TM gives a (001) slab of roterbärite (CuPdBiSe3) (20.0 Å film) (remark: doubtful: it includes the strain energy of another functional's geometry) a surface energy of 0.29 J/m2. PBEsol gives intermetallic Pd2AuBi (space group Fm-3m) a density of states within about 0.2 eV of the Fermi level of 0.368 states/eV per atom and a mean Fermi velocity of 7.836 10⁵ m/s. vdW-DF3-opt1 gives the intermetallic Ta4Ru5Zn(110) surface (space group P4/mmm) (8.9 Å film) a work function of 4.81 eV. PBEsol predicts that a (110) film of RhPdZnGa (about 8 Å thick) has a work function of 4.94 eV.